Simulation summary

1. ZnSe (F-43m), (111) surface, 19.6 Å slab, relaxed in the 1×1 cell, cut between atomic planes 2.45 Å apart, with Zn outermost on one side and Se on the other: r²SCAN (remark: may depend on the slab's thickness; on a k-mesh that may miss the band edges) calculated slab E_g (incl. surface states) 0.00 eV
2. GaN(10-10) terminated by one F per surface Ga atom and one H per surface N atom, recoil ejection of F from the surface, kick along the outward normal to the F atom, which has 1 F-Ga bond to the surface and is outermost, 0.99 nm² cell at 0 K: r²SCAN (remark: on a coarse k-mesh that may miss the band edges) calculated energy gap of the slab prior to the recoil event 2.91 eV